Computed values

## (111) cubic LiPd₃ surface (Pm3̄m), 4.5 Å film
r²SCAN results
calculated band gap: 0.00 eV

## (110) orthorhombic Co₂FePt surface (Pmmm), 8.4 Å film
GGA-PBEsol results
surface energy γ: 2.14 J m-2

## (100) monoclinic NiPdSi₂ surface (P2₁), 4.5 Å film
GGA-PBEsol results
vacuum work function: 4.81 eV

## quartz (O₂Si) (P3₁21), (0001) slab, 9.2 Å film
PBE+D3 results
EA: 4.74 eV
observed: O2Si (amorphous): electron affinity 0.9 eV (298 K)